First-principles data

Te (P4/mmm) by PET-MAD-S 1.6 (machine-learned potential) (remark: doubtful: it includes the strain energy of another functional's geometry) → E − E(P3121) 17.65 meV/atom
high quartz (SiO2) by GGA-PBEsol → E − E(P3121) 9.99 meV/atom
BeF2 (No. 225) by GGA-PBEsol → E − E(P3121) 827.6 meV/atom
Se (C2/m) by PET-MAD-S 1.6 (machine-learned potential) (remark: doubtful: it includes the strain energy of another functional's geometry) → E − E(P3121) 197.8 meV/atom